Simulation summary

## LiBa2Sr2Bi3O12 in Fmmm
r²SCAN0 results
calculated band gap: 3.04 eV

## C2 Ca1 Rh1 Ru1 in I-4m2
r²SCAN+SOC results
atomic volume: 14.0 Å^3/atom

## NiCu2Al in I-4m2, (100) surface, 7.2 Å film
MACE-MPA-0 (machine-learned potential) results
specific surface energy: 1.68 J/m2

## Mo8 Ti1 in C2/m
MACE-MPA-0 (machine-learned potential) results
remark: without LO-TO splitting
maximum zone-center phonon frequency (no LO-TO splitting): 269 cm-1

## B2 Ba1 Ir2(101) slab in I4/mmm, 11.1 Å thick
r2SCAN meta-GGA results
electron work function: 4.26 eV

## C1 F3 La3 O9 Si2 in Amm2
DFT (PBEsol) results
remark: doubtful: the cell and its end members may not have kept one structure
formation energy referenced to the P-62m phases of LaCO3F and LaSiO3F: -2.153 meV per atom

## Mg1 Ti2 Zr3 in P4/mmm, neutral Zr-on-Mg antisite, 24-atom supercell, elemental reference states
PET-OMAD-S (machine-learned potential) results
E_f: 0.43 eV

## In1 La3 O6 in Cmc2_1, Fe on the In site, substituted fraction x = 1/4
vdW-DF-cx results
total spin moment per cell: 5 μ_B
maximum spin magnetic moment on a single atom: 3.842 μ_B